Computed values

r²SCAN ΔSCF on r²SCAN+rVV10 geometries predicts that an O atom (in C4H10AlO; bonded to C and Al, and to Ge of the surface) of the adsorbed product of the step AlMe2(OiPr) → AlMe(OiPr)* + Me* on clean Ge(100)-p(2×2) surface with asymmetric dimers (adsorption density 0.78 nm⁻²) (remark: not checked against measurements; the product may have lower forms) has an O 1s CLS vs. the central O of C–O–Al in gaseous Me2AlOiPr of 0.36 eV, an initial-state part of the O 1s shift (relative to O bonded to C and Al in gaseous AlMe2(OiPr)) of 2.68 eV and a final-state (screening) part of the O 1s shift (relative to O bonded to C and Al in gaseous AlMe2(OiPr)) of -2.32 eV.